BEEF-vdW gives a sheet of GaTeSiAs (remark: doubtful) an ionization energy of 5.59 eV.
r2SCAN+D3(BJ) predicts that a sheet of Po₃Bi₂ has an ionization energy of 5.06 eV.
HISS gives a sheet of GeP (bilayer, parallel stacking, P over P) an ionization energy of 6.20 eV.
PBEsol+D3(BJ) predicts that a sheet of ordered GaTe₀.₅Se₀.₅ (bilayer, one layer rotated by 180°, Se directly above Ga) (remark: doubtful) has an ionization energy of 4.76 eV.
r2SCAN+D3(BJ) gives a sheet of HfSSe (two layers, turned 180°, Se over Hf) (remark: doubtful) an ionization energy of 6.05 eV.
r2SCAN+rVV10 predicts that a sheet of ordered InSe₀.₅S₀.₅ (bilayer, one layer rotated by 180°, S directly above Se) (remark: doubtful) has an ionization energy of 6.05 eV.
r2SCAN+D3(BJ) predicts that a sheet of Po₂Bi₂S (bilayer, parallel stacking, Po over Bi) has an ionization energy of 4.97 eV.
r2SCAN+D3(BJ) gives a sheet of MgSnSi₂O₆ (remark: doubtful) an ionization energy of 4.77 eV.
r2SCAN+rVV10 predicts that a sheet of SnHgSe₂ (remark: doubtful) has an ionization energy of 4.87 eV.
WC gives a sheet of Sc2Se3 (two layers, parallel, Se over a deeper Se) an ionization energy of 6.30 eV.
HSEsol predicts that a sheet of ZrSeHI (bilayer, one layer rotated by 180°, Se directly above H) (remark: doubtful) has an ionization energy of 3.33 eV.
r2SCAN+rVV10 predicts that a sheet of PbAt₂ (bilayer, parallel stacking, At above subsurface At) has an ionization energy of 6.01 eV.
r2SCAN+rVV10 gives a sheet of Te₂As₂S (bilayer, parallel stacking, Te over S) an ionization energy of 4.93 eV.
HSE06+D3 gives a sheet of NiO2 (two layers, turned 180°, O over O) an ionization energy of 9.71 eV.
rVV10 predicts that a sheet of ordered Ga₀.₅Al₀.₅Se₀.₅S₀.₅ (bilayer, one layer rotated by 180°, Se directly above S) (remark: doubtful) has an ionization energy of 5.18 eV.
HSEsol predicts that a sheet of GaSe (bilayer, parallel stacking, Se above subsurface Se) has an ionization energy of 5.99 eV.